When MoCo3Ni4 (100) [I4/mmm] (3.5 Å film) is calculated with GGA-PBEsol (remark: doubtful), the total magnetic moment per atom is 0.4 μ_B/atom.
When Fe2Pd8Sb [C2/m] is calculated with GGA-PBEsol, the total magnetic moment per atom is 0.7 μ_B/atom.
When a thin (110)-oriented layer of MnCo2Al (about 10 Å thick, with Si for the outermost Al) is calculated with HSE06, the total magnetic moment per atom is 1.5 μ_B/atom.
We ran TM on FePdTe4 [P2/m] and found that its total magnetic moment per atom is 0.1 μ_B/atom.
When a sheet of VTeI [P21/m] (2 layers) is calculated with r2SCAN+D3(BJ), the total magnetic moment per atom is 0.7 μ_B/atom.
When CoPdNi2 [P-6m2] is calculated with BEEF-vdW, the total magnetic moment per atom is 0.8 μ_B/atom.
When LaFe2Si (11-20) [R-3m] (4.0 Å film) is calculated with r²SCAN, the total magnetic moment per atom is 1.2 μ_B/atom.
When Fe3Al2Si [P63/mmc] is calculated with LDA, the total magnetic moment per atom is 0.7 μ_B/atom.